## zinc-blende Sn0.5Ge0.5(110) slab, 11.0 Å film with H-terminated surfaces
PBEsol results
electron affinity χ: 4.1 eV

## zinc-blende gallium mononitride(110) slab (F-43m), t_film = 6.4 Å
PW91 results
electron affinity χ: 4.3 eV
observed: GaN (P63mc): electron affinity = 4.11 eV (n-type)

## NaYS2 (sodium yttrium sulfide) (R-3m), (11-20) surface plane, t_film = 4.0 Å
PBE results
electron affinity χ: 2.5 eV

## wurtzite zinc telluride(11-20) slab (P63mc), t_film = 10.9 Å
r²SCAN results
electron affinity χ: 3.2 eV
observed: ZnTe (F-43m): electron affinity = 3.5 eV (300 K)